formula  case  method  remark  result
reaction Mo((CH3)3CN)2(N(CH3)2)2* → Mo((CH3)3CN)(N(CH3)2)2* + (CH3)3CN* on Mo(321) precovered with 5.4 Al per nm²  slab area 1.67 × 10⁻¹⁴ cm² per cell  harmonic transition-state theory on RPBE//rev-vdW-DF2  may be too fast, as any rise to the separated fragments isn't counted  log10 of the reactive uptake coefficient per gas-surface collision at T = 300 °C -21.3
elementary step *HCOOH → *COOH + *H on Ru(0001) in the presence of 1.9 adsorbed MeCp per nm²  slab area 1.59 × 10⁻¹⁴ cm² per cell  harmonic transition-state theory on rev-vdW-DF2  this method missed its lab check on clean surfaces' barriers; any barrier to entering the layer is left out  log10 of the reactive sticking probability at 300 °C, assuming no blocking by the layer 0.0